First-principles data

formula  space group  theory  result
orthorhombic Y₃In₁₁  Immm  r2SCAN meta-GGA  Y 4d contribution to N(EF) in states per eV per Y atom 0.70; In 5s contribution to N(EF) in states per eV per In atom 0.11; In 5p contribution to N(EF) in states per eV per In atom 0.23
tetragonal La₂Ni₄Sn₃Ge  P4̄m2  r2SCAN meta-GGA  La 5d contribution to N(EF) in states per eV per La atom 0.78; La 4f contribution to N(EF) in states per eV per La atom 0.088; Ni 3d contribution to N(EF) in states per eV per Ni atom 0.66; Sn 5s contribution to N(EF) in states per eV per Sn atom 0.040; Sn 5p contribution to N(EF) in states per eV per Sn atom 0.43; Ge 4s contribution to N(EF) in states per eV per Ge atom 0.056